Calculated properties

When CoRhSr$_2$N in P4/mmm is calculated with MACE-MPA-0 (machine-learned potential), the bulk elastic modulus is 56 GPa. When SnCd$_2$GeSb$_4$ in Ama2 is calculated with MACE-MPA-0 (machine-learned potential), the bulk elastic modulus is 40 GPa. When Ni$_2$PdPt$_3$Fe$_6$ in P4/mmm is calculated with SevenNet-0 (machine-learned potential), the bulk elastic modulus is 183 GPa. We ran DFT (PBEsol) on Hg3Zn3Se5Te in P3m1 and found that its bulk elastic modulus is 54 GPa. We ran MACE-MPA-0 (machine-learned potential) on AlNi$_6$Co$_5$ in Immm and found that its bulk elastic modulus is 199 GPa. When BiGaPt$_2$Hf$_2$ in P-4m2 is calculated with vdW-DF3-opt1, the bulk elastic modulus is 143 GPa. When MoW$_4$Nb in C2/m is calculated with HSE06 hybrid DFT, the bulk elastic modulus is 298 GPa. We ran rVV10 on SnGeTe$_2$ in P4/mmm and found that its bulk elastic modulus is 43 GPa. When C6H8N2O2Te in P21/c is calculated with rVV10, the bulk elastic modulus is 17 GPa. When LiGeP in P6$_3$mc is calculated with PET-MAD-S 1.6 (machine-learned potential), the bulk elastic modulus is 46 GPa. When CdHgTe2 in P4/mmm is calculated with r2SCAN meta-GGA, the bulk elastic modulus is 54 GPa. When Na2AgAuTe2 in P-6m2 is calculated with HSE06 hybrid DFT, the bulk elastic modulus is 31 GPa. When Pd6AgAl2 in Fmmm is calculated with DFT (PBEsol), the bulk elastic modulus is 177 GPa. When MnVPt6Ni in Fmm2 is calculated with PET-OMat-S (machine-learned potential), the bulk elastic modulus is 196 GPa. We ran GAM on CuHfSiP in P4/nmm and found that its bulk elastic modulus is 163 GPa. When AlAuSc$_2$ in P4/mmm (on the lattice of Sc2AuIn) is calculated with PET-MAD-S 1.6 (machine-learned potential), the bulk elastic modulus is 65 GPa.